{"compound": "initially bare anatase TiO2(101), after replacing 7.8 O per nm² by S", "system": "cell area 1.16 nm²", "method": "r²SCAN+rVV10", "mean atoms-in-molecules (AIM) charge by Bader partitioning for added S with Ti coordination number 2 [e]": -0.80, "r(S-Ti), average bond length for added S atoms bonded to 2 Ti [angstrom]": 2.309}
{"compound": "non-crystalline In-Ga oxide of metal composition In:Ga = 3:1", "system": "In atom (bonded to 5 O; 3.69 Å from the defect) at an O vacancy (charge 0; the missing O was bonded to 3 In; nearest metals In at 1.7 Å, In at 2.0 Å, In at 2.1 Å, In at 3.7 Å and In at 3.7 Å)", "method": "r²SCAN", "remark": "not checked against measurements; a learned potential made the glass; the structure isn't a minimum in HSE06; it may ionize in a larger cell; with the core hole its sign may differ", "initial-state In 1s core-level binding energy shift relative to the In average in the defect-free film [eV]": -0.10, "In 1s binding energy shift in the initial-state approximation, relative to the same atom without the defect [eV]": 0.12}
{"compound": "gas-phase electron-impact dissociative ionization e + GeHFCl → GeHCl⁺ + F + 2e", "method": "r²SCAN-D4//ωB97X-D3(BJ)", "remark": "not checked against measurements", "thermodynamic threshold (T = 0 K) [eV]": 13.26}
{"compound": "SiO2(101) (α-cristobalite, single SiOH: 4.9 nm⁻²)", "system": "C atom (in a molecule with no bond to the surface; bonded to H and 2 O) of intact adsorbed HCOOH, surface coverage 0.61 nm⁻²", "method": "r²SCAN ΔSCF on r²SCAN+rVV10 geometries", "remark": "not checked against measurements", "initial-state part of the C 1s shift (relative to C bonded to H and 2 O in gaseous HCOOH) [eV]": 0.86}
{"compound": "a-InGaZnO (In:Ga:Zn = 2:1:1)", "system": "O atom (bonded to 1 In, 1 Ga and 2 Zn; 2.85 Å from the defect) at an O vacancy holding two H (charge +2; as one H on metal and a hydroxyl; the missing O was bonded to 2 In and 2 Zn; nearest metals Zn at 1.9 Å, In at 2.2 Å, In at 2.2 Å, Zn at 2.6 Å and Zn at 3.5 Å)", "method": "LAK on r²SCAN geometries", "remark": "such values missed their lab check; a learned potential made the glass", "¹⁷O quadrupole coupling constant (C_Q) [MHz]": -2.25}
{"compound": "vacuum-separated ZrO2 (001) slab containing 4 cation planes and constructed from the tetragonal structure (space group P42/nmc)", "system": "Miller indices refer to a 3.6 × 3.6 × 5.2 Å cell, 2 O per 26 Å² cell on each surface replaced by 2 F each", "method": "PBEsol on r²SCAN+rVV10 geometries", "remark": "not checked against measurements; the film left that phase as it relaxed, and what it became depends on the search", "surface excess energy per unit area, averaged over the top and bottom surfaces and referenced to the crystal and free HF and H2O at 0 K [J m-2]": -1.227, "energy above the monoclinic bulk (space group P21/c), with HF and H2O referenced to the free molecules at 0 K [meV per cation]": -416.2, "surface reaction energy for HF on the bare film, per O swapped for 2 F with H2O eliminated (negative if downhill) [eV]": -2.069, "magnitude of the vacuum potential step across the slab [eV]": 0.00}
{"compound": "tetragonal (P42/nmc) ZrO2 with Lu on 6.25% of the cation sites and Nb on 6.25% of the cation sites", "system": "stress-free, one quasi-random Zr28Lu2Nb2O64 cell", "method": "r²SCAN+rVV10", "remark": "not checked against measurements", "mean optical dielectric constant": 5.12}
{"compound": "hydroxylated monoclinic HfO2(-111), with 2.3 terminal OH and 2.3 bridging OH per nm²", "system": "surface O atom (bonded to H and Hf, and to Ta of the adsorbate; 0.1 Å above the adsorbate-free surface's top heavy atom) beside intact adsorbed Ta(NMe2)5, coverage 0.76 per nm²", "method": "PBEsol ΔSCF on r²SCAN+rVV10 geometries", "remark": "its lab check passed, but had no case like this; at best metastable, as a reacted form is lower", "oxygen 1s ionisation energy referred to the adsorbate-free surface's vacuum level after calibration against a single measured line [eV]": 535.92, "O 1s core-level shift with respect to the substrate line [eV]": 0.57}